Task: estimate the r2SCAN meta-GGA result for BaLa3LuSi3O13 [P6_3].
Answer: ρ 5.81 g/cm3, formation energy with respect to competing phases 6 meV per atom and cohesive energy per atom 6.82 eV/atom

Task: estimate the r2SCAN meta-GGA result for Cs5Ag2PO4 [P-42m].
Answer: ρ 4.49 g/cm3, formation energy with respect to competing phases 130 meV per atom and cohesive energy per atom 3.43 eV/atom

Task: estimate the r2SCAN meta-GGA result for intermetallic Zr3Nb2Ir3 [P6_3/mcm].
Answer: ρ 11.67 g/cm3, formation energy with respect to competing phases -1 meV per atom, cohesive energy per atom 7.18 eV/atom and DOS at EF 0.85 per eV per atom

Task: estimate the r2SCAN+rVV10 result for Sn17Te7S24Cl20 [P1].
Answer: ρ 3.82 g/cm3, formation energy with respect to competing phases 28 meV per atom and cohesive energy per atom 3.28 eV/atom

Task: estimate the r2SCAN+rVV10 result for BaCa3Se4 (barium calcium selenide) [R-3m].
Answer: ρ 4.23 g/cm3, formation energy with respect to competing phases 32 meV per atom and cohesive energy per atom 4.78 eV/atom

Q: What does r2SCAN meta-GGA give for CoAl(BO3)2 [P2/c]?
A: The ρ is 4.29 g/cm3, the formation energy with respect to competing phases is 30 meV per atom and the cohesive energy per atom is 6.19 eV/atom.

Q: What does r2SCAN meta-GGA give for BC2As [I-42d]?
A: The ρ is 5.04 g/cm3, the formation energy with respect to competing phases is 395 meV per atom and the cohesive energy per atom is 5.74 eV/atom.

Task: estimate the r2SCAN+rVV10 result for ScIn4S7 (scandium indium sulfide) [C2/m].
Answer: ρ 4.53 g/cm3, formation energy with respect to competing phases 94 meV per atom, cohesive energy per atom 4.00 eV/atom and DOS at EF 0.27 per eV per atom

Q: What does r2SCAN+rVV10 give for MgCdSb4 (magnesium cadmium antimonide) [C222_1]?
A: The ρ is 5.73 g/cm3, the formation energy with respect to competing phases is 91 meV per atom and the cohesive energy per atom is 2.46 eV/atom.

Q: What does r2SCAN meta-GGA give for SrRuO3 (strontium ruthenium oxide) [Pnma]?
A: The ρ is 6.48 g/cm3, the formation energy with respect to competing phases is -19 meV per atom, the cohesive energy per atom is 5.37 eV/atom and the DOS at EF is 0.24 per eV per atom.
As measured, it has a density of 6.484 g/cm³ (orthorhombic).

Q: What does r2SCAN meta-GGA give for RuIr3BeSi2 (ruthenium iridium beryllium silicide) [Pnma]?
A: The ρ is 14.11 g/cm3, the formation energy with respect to competing phases is 29 meV per atom, the cohesive energy per atom is 6.47 eV/atom and the DOS at EF is 0.20 per eV per atom.

Q: What does r2SCAN+U give for Mn2TiO6 (manganese titanium oxide) [P-31m]?
A: The ρ is 4.92 g/cm3 and the formation energy with respect to competing phases is 27 meV per atom.